{"formula": "rhombohedral SeSnTeZn", "sg": "R3m", "xc": "HSE06@PBE", "calculated minimum direct band gap [eV]": 0.901}
{"formula": "trigonal LaO₆TaZr", "sg": "P312", "case": "lattice parameters set to LaTiTaO₆ values", "xc": "PBE", "mean NN distance [Å]": 2.039, "average distance from the Zr site to its 6 nearest neighbors [Å]": 2.068}
{"formula": "ZrTaGe2", "sg": "Pmm2", "case": "at 5 GPa", "xc": "PBEsol", "longest Zr bond length in the first coordination shell [Å]": 3.053, "change in cell volume [%]": -3.151}
{"formula": "antifluorite magnesium stannide", "sg": "Fm3̄m", "case": "at p = 1 GPa", "xc": "PBEsol", "minimum optical phonon frequency ω_min at the Γ point (imaginary modes negative) [cm⁻¹]": 198.2}